Simulation summary

Crystal, Space group, Case, Functional, Remark, Result, observed
Ge2BiSb3Te8, Pm, "neutral Ge interstitial, 28-atom cell", GGA-PBEsol, -, maximum displacement of a host atom from its unrelaxed position 0.514 Å, -
GdFeO3-type BaZrS3, -, -, GGA-PBE, -, cell volume per atom 25.3 Å^3/atom, -
Mg3NP, Pnma, "neutral P-on-N antisite defect, simulation box of 40 atoms", GGA-PBE, -, average outward relaxation of the first-neighbor shell around the defect 0.219 Å; maximum displacement of a host atom from its unrelaxed position 0.327 Å, -
Hf4TiCN4, Cm, -, GGA-PBEsol, -, density of states N(E) averaged over approximately EF ± 0.4 eV 0.285 states/eV per atom, -
WMoS2Se2, P-6m2, "substitutional Ga impurity at the W site, 1-in-4 replacement", PBE+D3(BJ), -, energy of substitution 4.13 eV, -
(010)-oriented IrAl3 surface, C2/m, 5.8 Å slab, GGA-PBEsol, -, density of states N(E) averaged over approximately EF ± 0.2 eV 0.447 states/eV per atom, -
ordered W0.5Mo0.5O2, P-6m2, "neutral native Mo interstitial, 24-atom cell, chemical potentials of the pure elements", PBE+D3(BJ), -, defect formation enthalpy ΔHf 4.75 eV, -
TaSi2, P3212, "substitutional Ge impurity at the Si site, 1-in-18 replacement", r²SCAN, -, a 4.791 Å; c 6.571 Å; average bond length at the dopant site (14 nearest neighbors) 2.866 Å; change in cell volume per atom 0.612 %, -
(010)-oriented ordered Ge0.5Si0.5O2 surface, Cmmm, 6.1 Å slab, GGA-PBEsol, -, mean NN distance 1.778 Å; film thickness (nucleus to nucleus) 5.592 Å; closest atom–atom distance 1.687 Å, -
ordered Ge0.5Si2.5N4, I-4, "substitutional Bi impurity at the Si site (site 2 of 2), 1-in-20 replacement", r²SCAN, -, calculated largest Eg near the Fermi energy 1.986 eV; calculated HOMO-LUMO energy gap ΔEHL 0.619 eV, -
Zr6NiTe2, P-62m, "substitutional Hf impurity at the Zr site (14-fold site), Hf doping level: 16.7%", GGA-PBE, -, density of states N(E) averaged over approximately EF ± 0.4 eV 0.667 states/eV per atom, -
Sb2Se3, Pnma, -, HSE06@PBE, "doubtful: the k-points may have missed a band edge, or a crossing of bands", calculated largest Eg near the Fermi energy 1.295 eV; calculated HOMO-LUMO energy gap ΔEHL 1.295 eV, band gap 1.15 eV
(11-20)-oriented wurtzite CdO surface, -, 7.3 Å slab, GGA-PBEsol, -, mean NN distance 2.133 Å; film thickness (nucleus to nucleus) 5.549 Å; closest atom–atom distance 2.103 Å, -
ordered Ga0.5Al0.5P, P3m1, "neutral Ga monovacancy, simulation box of 36 atoms", PBE+D3, "doubtful: the moment doesn't fit the electron count, so bands are partly filled on this k-mesh", cell spin magnetic moment 1.5 μB; highest spin moment of any atom 0.575 μB, -
ordered MoSe0.5S1.5, -, 2D form, HSE, -, calculated largest Eg near the Fermi energy 2.240 eV; calculated HOMO-LUMO energy gap ΔEHL 2.240 eV, -
Hg6ZnSeTe6, R3m, -, MACE-MPA-0 (machine-learned potential), -, modulus of rigidity (Hill average) 14.59 GPa; VRH Young's modulus 38.71 GPa; C11 60.38 GPa; C12 27.22 GPa; C13 22.85 GPa; C33 68.52 GPa, -